DFT results

## the reaction Ir(C2H4)2Cp(g) + 9 (CH3)2NNH2(g) → Ir(s) + 9 CH3NCH2(g) + 9 HCN(g) + 31/2 H2(g)
ωB97M(2) with measured sublimation enthalpies results
remark: the same calculation in ωB97M-V missed its lab check
heat of reaction at 298 K (ΔH): 11.41 eV

## gas-phase dissociative ionization e⁻ + Si(CH2tBu)(OMe)3 → Si(OMe)3 + CH2tBu⁺ (rearranged) + 2 e⁻
PBE0-D3(BJ)//ωB97X-D3(BJ) results
remark: not checked against measurements
thermochemical reaction threshold ΔE(0 K): 10.27 eV

## zinc-blende gallium antimonide, B(Ga) center, with 1 × 10²⁰ cm⁻³ of charge-neutral defects
HSE06 (partly with r2SCAN force constants) + T-matrix and Boltzmann transport results
remark: the same calculation in r2SCAN missed its lab check
mean phonon-defect scattering rate at 0.5 THz (force-constant perturbation only): 0.022 ns⁻¹
mean phonon-defect scattering rate at 1 THz (force-constant perturbation only): 0.50 ns⁻¹
mean phonon-defect scattering rate at 1.5 THz (force-constant perturbation only): 9.5 ns⁻¹
mean phonon-defect scattering rate at 2 THz (force-constant perturbation only): 47 ns⁻¹
mean phonon-defect scattering rate at 3 THz (force-constant perturbation only): 37 ns⁻¹

## the reaction C2H2* → CHC* + H* on Co(0001)
optB88-vdW//rev-vdW-DF2 results
remark: the same calculation in rev-vdW-DF2 missed its lab check
activation barrier relative to the adsorbed reactant: 0.98 eV
transition-state energy relative to the gas-phase reactant: -1.78 eV

## clean TiN(100) surface, ordered monolayer of the phosphonic acid C12H11O3P (R-PO(OH)2 → RPO3H* + ½ H2, R = biphenyl-4-yl), grafting density 4.48 molecules/nm², 2 per simulation cell
r2SCAN+rVV10 on rev-vdW-DF2 geometries results
remark: not checked against measurements
monolayer formation energy per molecule from the uncoated substrate and the vapor (negative values favorable): -3.96 eV
substrate work function before coating: 2.79 eV

## 5-atom Ni cluster on the Ag(111) surface, most stable three-dimensional or standing geometry
r2SCAN+rVV10 results
shortest intracluster Ni–Ni distance: 2.30 Å
closest contact with a surface Ag atom: 2.54 Å
cluster net charge from Bader analysis: 0.27 e
Hirshfeld-partitioned net spin moment on the supported cluster: 5.0 μ_B
energy to detach the cluster from the support with its shape held frozen (positive if bound): 6.33 eV

## wurtzite Al0.67Sc0.33N with Y on 16.7% of the cation sites, (0001) film at -2% biaxial strain, one quasi-random Al24Sc16Y8N48 cell
r2SCAN+rVV10 results
remark: not checked against measurements
unit-cell edge length a: 3.336 Å
unit-cell parameter c: 5.156 Å

## polar orthorhombic (Pca21) Hf0.5Zr0.5O2 with Sc on 6.25% of the cation sites and compensating vacancies on 1.56% of the O sites, (111) film at +3% biaxial strain, one quasi-random Hf15Zr15Sc2O63 cell
r2SCAN+rVV10 results
remark: not checked against measurements
theoretical E_gap (counting any defect levels): 3.96 eV

## Cl atom loss from gaseous RhHCl to form RhH
ωB97M-V//ωB97X-D3(BJ) results
remark: not checked against measurements
BDE at 0 K: 3.21 eV

## tungstenite (tungsten disulfide) [P63/mmc, hexagonal], Bi(S) center
DD-RSH-CAM results
remark: this method missed its lab check on levels
PL FWHM (300 K, electron capture, initial charge 0): 0.17 eV

## [AsO(OH)2]⁻ anion in water, trigonal pyramid, spin singlet
ωB97M-V/SMD//B3LYP-D4 with no outer waters results
highest occupied orbital eigenvalue ε_H: -8.835 eV
lowest virtual orbital energy ε_L (possibly a diffuse state): 1.346 eV
ΔE_solv (continuum model): -299.2 kJ/mol
total dipole moment (COM origin): 2.28 D

## loss of O2CH from Fe(O2CH)2 to give Fe(O2CH) in the gas phase
r2SCAN-D4//ωB97X-D3(BJ) results
remark: not checked against measurements; a ground state's spin is unsure
BDE at 0 K: 4.62 eV